Calculated properties

Q: What does HSE06 give for CrNbO6Sr2 in Fm-3m (antiferromagnetic order between adjacent (111) planes)?
A: The largest local spin magnetic moment μ_spin is 2.791 μ_B.

Q: What does LDA give for MnO3Zr in R3c?
A: The largest local spin magnetic moment μ_spin is 4.168 μ_B.

Q: What does PBEsol give for Ge2MnO5 in P-1 (remark: not the ground state)?
A: The largest local spin magnetic moment μ_spin is 4.462 μ_B.

Task: estimate the HSE12s result for Pu2SOBr2 in P-4m2.
Answer: largest local spin magnetic moment μ_spin 4.757 μ_B